Computed values

DFT (r2SCAN) gives CaY2Te2Se2 (P2/m) a magnetic moment of 0.00 μB per atom.
DFT (r2SCAN) gives Ca<sub>2</sub>BiGaO<sub>6</sub> (R3) a density of 6.09 g/cm³, an energy above competing phases of 36 meV/atom and a cohesive energy of 4.82 eV/atom.